Simulation summary

1. InGaZnO4 with an amorphous structure, Ga atom (bonded to 4 O; 2.92 Å from the defect) at interstitial H (charge +1; as a hydroxyl; nearest metals In at 2.5 Å, In at 2.7 Å, Ga at 2.7 Å, Ga at 2.9 Å and In at 3.1 Å): HSE06 on r2SCAN geometries (remark: such values missed their lab check; a learned potential made the glass) quadrupole coupling C_Q of ⁷¹Ga 16.1 MHz